DFT results

PBEsol predicts that K4Pd2SO5 (space group Cm) (remark: doubtful) has a one-third of the trace of the high-frequency dielectric tensor of 7.549 and a direction-averaged n(0) of 2.748.
PBEsol+U predicts that InGaV2O8 (space group C2/m) has a one-third of the trace of the high-frequency dielectric tensor of 4.314 and a direction-averaged n(0) of 2.077.